DFT results

At the r²SCAN+rVV10 level, an unsupported 6-cation-layer HfO2 (110) slab cleaved from the tetragonal P42/nmc phase (hkl in the 3.6 × 3.6 × 5.2 Å cell setting, 2 H2O/26 Å² adsorbed on each face) (remark: this method missed its lab check; it may have no barrier to the lower form; the bare film was held to its symmetry; only metastable) shows an energy of adsorption on the initially bare film, per H2O (negative when energetically favoured) of -2.055 eV.